Simulation summary

According to r²SCAN+rVV10, tetragonal ZnSnP2(101) with a tetragonal CuAlSe2(101) overlayer, lattice match 2 (remark: this method missed its lab check) has a valence offset (film less substrate) of -0.14 eV and a conduction offset (film less substrate) of 0.09 eV.
According to r²SCAN with spin–orbit coupling, tetragonal HfCrAl6 [P4/mmm] has an orbital moments (spins along c, Hf) of -0.005 μB, an orbital moments (spins along c, Cr) of 0.010 μB, an orbital moments (spins along a, Hf) of -0.011 μB and an orbital moments (spins along a, Cr) of 0.015 μB.
According to r²SCAN+rVV10 with HSE06 band edges, a Mg-on-Sc substitution in orthorhombic scandium oxide chloride (ScOCl) [Pmmn] (under the most favorable growth conditions for the defect) (remark: further charges may be stable) has a formation energy with Fermi level in mid gap of 0.33 eV.
According to r²SCAN with spin–orbit coupling, Fe3Ga4 [C2/m] has a magnetic anisotropy constant of 0.045 MJ/m³ and a magnetic anisotropy energy of 0.0090 meV per magnetic atom.
At the r²SCAN+rVV10 shifted to the HSE06 gap level, monoclinic Pb2Cu2Br7 [C2/m] shows a refractive index at 589 nm of 1.43.
According to r²SCAN with spin–orbit coupling, Co2ZnAl [Fm-3m] has a magnetic anisotropy constant of 0.043 MJ/m³ and a magnetic anisotropy energy of 0.0062 meV per magnetic atom.
At the HSE06 with spin–orbit coupling level, electrons in monoclinic BaAgVS4 [P21/m] shows a Seebeck coefficient at 900 K (doping 1e+18 per cm³) of -769 μV/K, a Seebeck coefficient at 900 K (doping 1e+19 per cm³) of -571 μV/K, a Seebeck coefficient at 900 K (doping 1e+20 per cm³) of -374 μV/K and a Seebeck coefficient at 900 K (doping 1e+21 per cm³) of -186 μV/K.
At the HSE06 with spin–orbit coupling level, electrons in tetragonal cerium(IV) orthosilicate (CeSiO4) [I41/amd] (remark: The electrons are so heavy that they may hop rather than move in bands, which the calculation assumes) shows a Seebeck coefficient at 900 K (doping 1e+18 per cm³) of -919 μV/K, a Seebeck coefficient at 900 K (doping 1e+19 per cm³) of -720 μV/K, a Seebeck coefficient at 900 K (doping 1e+20 per cm³) of -522 μV/K and a Seebeck coefficient at 900 K (doping 1e+21 per cm³) of -323 μV/K.
According to r2SCAN, tetragonal LaAu2Zn6 [P4/mmm] has a field gradient Vzz (Au) of -11.2 ×10²¹ V/m² and a field gradient's asymmetry (Au) of 0.00.
At the r²SCAN with HSE06 band edges level, a H interstitial in Ruddlesden-Popper Ba2ZrO4 [I4/mmm] (under the most favorable growth conditions for the defect) shows a formation energy with Fermi level in mid gap of 0.50 eV.
According to r2SCAN, monoclinic Ir5In2B4 [Cm] has a universal anisotropy index of 1.4.
According to HSE06, Ca5Cu6O12 [P2/c] has a calculated band gap of 1.25 eV.
At the r²SCAN+rVV10 shifted to the HSE06 gap level, triclinic Pd(AsF6)Br [P1] shows a refractive index at long wavelengths of 2.62 and a refractive index at 589 nm of 1.35.
According to r²SCAN+rVV10, a Bi2Te2Se/In2Se3-tet van der Waals heterostructure has an interface dipole of -0.004 eV.
At the r²SCAN+rVV10 level, tetragonal NbP(001) on a tetragonal ZnP2(001) substrate (remark: this method failed a lab check: work of separation) shows a work of separation of 0.67 J/m².
According to r2SCAN, La3MgC4 [C2/m] has a universal anisotropy index of 0.78.